[DFT-PBEsol] amorphous SiO₂ surface carrying 4.1 × 10¹⁴ OH/cm², band of the symmetric C-H stretch of CH3 bonded to Si (2 modes per cell) at the reacting site after the step O-H* + SiMe3(NEt2) → O-SiMe2(NEt2)* + CH4, lateral cell size 1.5 nm² (remark: not checked against measurements; one small patch, and a learned potential made the glass; the product may have lower forms): infrared intensity (per cell, field normal to the surface) = 2.9 km/mol